## GaB5N3P3 (Amm2)
PBEsol+D3(BJ) results
density of states within about 0.4 eV of the Fermi level: 0.022 states/eV per atom

## cesium lead chloride (CsPbCl₃) (R3m), under biaxial strain of +0.5% in the (0001) plane
SevenNet-l3i5 (machine-learned potential) results
lowest optical phonon at the zone centre (negative if imaginary): 16.16 cm⁻¹

## tantalum pentoxide (Ta₂O₅) (I4/mmm)
HSE06@PBE results
calculated band gap: 3.46 eV
measured: Ta2O5 (phase not stated): band gap = 4.2 eV (300 K)

## cubic strontium titanate (Pm-3m), +2.25% [110]/[001] shear strain
PBE results
lowest optical phonon at the zone centre (negative if imaginary): -149.6 cm⁻¹

## HgInSSe (P-6m2)
PBE+D3(BJ) results
density of states within about 0.2 eV of the Fermi level: 0.266 states/eV per atom
mean Fermi velocity: 7.551 10⁵ m/s

## lithium manganese phosphate (LiMnPO₄) (P-42c)
LAK results
net magnetic moment: 0.71 μB/atom

## LiAg₂Cd (Fm-3m)
MACE-MPA-0 (machine-learned potential) results
volume: 18.2 Å³/atom

## ordered In₁.₅Ga₀.₅O₃ (R3), -2.4% [0001] uniaxial strain
PET-MAD-S 1.6 (machine-learned potential) results
volume: 11.7 Å³/atom